Computed values

The (101) surface plane of Fe13Si2 (space group P-1, #2) was studied in DFT-r2SCAN, where its surface energy equals 2.35 J/m2.

Within DFT-r2SCAN, the (10-12) surface plane of NiVTe2 (space group P-3m1, #164) is found to have a surface energy of 0.52 J/m2.

Within r2SCAN+rVV10, the (001) surface plane of SrAu2SiSe4 (space group C222_1, #20) is found to have a surface energy of 0.46 J/m2.

Within r2SCAN+rVV10, the (0001) surface plane of La2Ni2Te (space group P-6m2, #187) (spin-unpolarized) is found to have a surface energy of 1.00 J/m2.

The (11-20) surface plane of Ca3IrO6 (space group R-3, #148) was studied in DFT-r2SCAN, where its surface energy equals 1.09 J/m2.

Within DFT-r2SCAN, the (011) surface plane of ScHf3Si4 (space group Pm, #6) is found to have a surface energy of 1.76 J/m2.

Within DFT-r2SCAN, the (0001) surface plane of BaAlGe (space group P-6m2, #187) is found to have a surface energy of 0.81 J/m2.

The (10-11) surface plane of AgBi3 (space group R-3m, #166) was studied in r2SCAN+rVV10, where its surface energy equals 0.51 J/m2.

Within DFT-r2SCAN, the (100) surface of perovskite LuGaO3 (space group Pnma) is found to have a surface energy of 1.52 J/m2.

Within DFT-r2SCAN, the (112) surface plane of Nb5GaSb2 (space group I4/mcm, #140) is found to have a surface energy of 1.76 J/m2.

The (112) surface plane of Tc3Co4Ge (space group I4/mmm, #139) was studied in DFT-r2SCAN, where its surface energy equals 2.37 J/m2.

Within DFT-r2SCAN, the (01-13) surface plane of La2Sc2O (space group P-3m1, #164) is found to have a surface energy of 0.74 J/m2.

Within DFT-r2SCAN, the (211) surface of Mn17Fe12 (space group I-43m) is found to have a surface energy of 1.92 J/m2.

Within r2SCAN+rVV10, the (10-2) surface of Er3ScS6 (space group P21/m) is found to have a surface energy of 0.90 J/m2.

Within DFT-r2SCAN, the (100) surface plane of yttrium orthoaluminate (YAlO3) (space group Pnma, #62) is found to have a surface energy of 1.68 J/m2.

Within r2SCAN+rVV10, the (111) surface of Cu2TeS2 (space group C2/m) (remark: perhaps lowered by a distortion) is found to have a surface energy of 0.16 J/m2.

Within DFT-r2SCAN, the (001) surface plane of SrRhAl4 (space group Pmma, #51) is found to have a surface energy of 0.92 J/m2.

The (100) surface plane of hydrogen chloride (HCl) (space group Cmc2_1, #36) was studied in r2SCAN+rVV10, where its surface energy equals 0.09 J/m2.

Within r2SCAN+rVV10, the (001) surface plane of Ag2Ga2TeSe3 (space group C2, #5) is found to have a surface energy of 0.45 J/m2.

The (001) surface plane of KBaAg2Te4 (space group I4mm, #107) was studied in r2SCAN+rVV10, where its surface energy equals 0.40 J/m2.

Within r2SCAN+rVV10, the (10-11) surface of CaAl12O19 (space group P63/mmc) (remark: perhaps lowered by a distortion) is found to have a surface energy of 2.59 J/m2.

The (10-10) surface plane of BaZnBe2O4 (space group P-62c, #190) was studied in DFT-r2SCAN, where its surface energy equals 1.06 J/m2.

The (10-14) surface plane of SrZrP2 (space group R-3m, #166) was studied in DFT-r2SCAN, where its surface energy equals 0.62 J/m2.

Within DFT-r2SCAN, the (210) surface plane of Nb3P (space group P4_2/n, #86) is found to have a surface energy of 2.29 J/m2.